DFT results

DFT-PBE predicts that a substitutional S impurity at the C site (SC) in MoTiC in P3m1 (1 in 9) has a substitutional energy of 0.6 eV.
PET-OMat-S (machine-learned potential) predicts that a substitutional As impurity at the S site (AsS) in antimony sulfobromide (SbSBr) in Pnma (1 in 8) (remark: doubtful: it includes the strain energy of another functional's geometry) has a substitutional energy of 1.3 eV.
PET-OMat-S (machine-learned potential) predicts that a substitutional Ge impurity at the Bi site (GeBi) in BiNa₃O₄ in P2/c (1 in 4) has a substitutional energy of -0.6 eV.
DFT-PBE predicts that a substitutional In impurity at the Si site (In(Si)) (next to 1 Co, 3 Si and 3 V) in Co₂VSi₆ in P3̄m1 (1 in 24) has a substitutional energy of 1.3 eV.
DFT (r2SCAN) predicts that a substitutional La impurity at the Mn site (LaMn) in ZnMnO₃ in R32 (1 in 8) (remark: doubtful: it includes the strain energy of another functional's geometry) has a substitutional energy of -1.1 eV.
PET-OMAD-S (machine-learned potential) predicts that a substitutional Sr impurity at the Ba site (SrBa) in Ba₃N in P6₃/mcm (1 in 18) has a substitutional energy of -0.2 eV.
PET-MAD-S 1.6 (machine-learned potential) gives a substitutional Lu impurity at the Y site (LuY) in yttrium hexaboride (YB₆) in Pm3̄m (1 in 8) a substitutional energy of 0.7 eV.
DFT-PBEsol gives a substitutional Li impurity at the Cd site (LiCd) in Hg₃CdTe₄ in P4̄3m (1 in 4) a substitutional energy of -0.4 eV.
PET-OMat-S (machine-learned potential) predicts that a substitutional Bi impurity at the Se site (BiSe) (site 1 of 2) in Zn₃S₂Se in P3m1 (1 in 8) has a substitutional energy of 3.0 eV.
r2SCAN+rVV10 predicts that I substituting for Se in PdTeSe in P3m1 (1 in 9) (remark: doubtful: it includes the strain energy of another functional's geometry) has a substitutional energy of 0.3 eV.
DFT (r2SCAN) predicts that a substitutional Au impurity at the Pd site (AuPd) (site 2 of 3) in Pd₄Y₃ in R3̄ (1 in 16) has a substitutional energy of 0.2 eV.
DFT (r2SCAN) gives B substituting for Ge in ilmenite-type MnGeO3 in R-3 (1 in 8) a substitutional energy of 0.0 eV.
DFT (LDA) predicts that a substitutional Zn impurity at the Al site (ZnAl) in Al₂Ga₃InP₆ in Pmm2 (1 in 4) (remark: doubtful: it includes the strain energy of another functional's geometry) has a substitutional energy of 1.3 eV.
DFT-PBE gives a substitutional Cd impurity at the Li site (CdLi) in SrLiSbS₃ in P2₁/c (1 in 4) (remark: doubtful) a substitutional energy of 2.1 eV.
DFT-PBE gives Al substituting for Ge (site 2 of 2) in Pt2Ge in P31m (1 in 9) a substitutional energy of -1.3 eV.
DFT-PBE predicts that C substituting for N (next to 1 Hf, 1 Nb and 4 Zr) in Hf2Zr3NbN6 in P2/m (1 in 12) (remark: doubtful: it includes the strain energy of another functional's geometry) has a substitutional energy of 1.5 eV.